[r2SCAN] LuAgIn (P-62m): net magnetic moment = 0.00 μB per atom